Computed values

According to rev-vdW-DF2, atomic B on the Al/Rh-terminated RhAl(110) surface (1.3 B atoms/nm², most stable site) has a B z-coordinate relative to the top atoms of the clean slab (positive towards vacuum) of 1.14 Å, a nearest-neighbor B–Rh distance of 1.93 Å and a net Bader charge of B of 0.04 e.
According to rev-vdW-DF2, the transition state for B diffusion into Al-terminated Al3Ti(110) (between the most favorable on-surface site and the most favorable site in the first 2.15 Å below the surface, 1.4 B atoms/nm²) (remark: the highest saddle may be that of a move along the surface) has a B z-coordinate relative to the top atoms of the clean slab (positive towards vacuum) of 0.36 Å, a nearest-neighbor B–Ti distance of 2.08 Å, a nearest-neighbor B–Al distance of 2.08 Å and a net Bader charge of B of -1.95 e.